DFT results

At the RPBE//rev-vdW-DF2 level, bond cleavage in Mo(OH)N* yielding MoON* and H* on the Mo/N-terminated (001) facet of β-phase Mo₂N (remark: this method puts whole depositions too far uphill) shows a ΔE_rxn (species adsorbed separately) of -0.05 eV.